| crystal | symmetry | system | functional | result |
|---|---|---|---|---|
| Gd2Ir3Rh3C2 | R-3m | (2+2) SL | r²SCAN | D(E) averaged from about 0.4 eV below to about 0.4 eV above EF 0.360 states/eV per atom; spin polarization near the Fermi level 0.94 %; maximum local spin moment 6.795 μ_B |
| Co2AgAl | P4/mmm | - | PBEsol+DMFT | largest long-lived d-shell local moment in the paramagnetic state 0.885 μ_B; largest instantaneous d-shell magnetic moment 1.567 μ_B; quasi-particle mass in units of the bare band mass 2.708 |